1. FrRbCuAgTe2 (#12): SCAN+rVV10 (remark: doubtful: it includes the strain energy of another functional's geometry) energy of mixing from FrRbAg2Te2 and FrRbCu2Te2 in the P-3m1 structure 5.655 meV/atom